First-principles data

MnFe₃ (Pm3̄n) by DFT (r2SCAN) → interband ε2 (3 eV) 17, interband ε2 (5 eV) 7.9
SrMg₂Au₃ (Cmcm) by DFT (r2SCAN) → interband ε2 (3 eV) 6.3, interband ε2 (5 eV) 4.1
CaNi₄As₂ (P4₂/mnm) by DFT (r2SCAN) → interband ε2 (3 eV) 8.2, interband ε2 (5 eV) 5.7
MnCr2VO8 (Cmmm) by r²SCAN+U → interband ε2 (3 eV) 8.3, interband ε2 (5 eV) 7.1